First-principles data

Within RS-DDH, Al3As2Sb (space group P3m1) (biaxially strained by +2% in the (0001) plane) is found to have a calculated smallest valence-to-conduction band gap at the same k-point of 1.156 eV.

Within HISS+SOC, RbSnH (space group P2_1/m) is found to have a calculated smallest valence-to-conduction band gap at the same k-point of 1.080 eV and a harmonic average of the effective mass of holes over crystal directions of 0.564 m_e.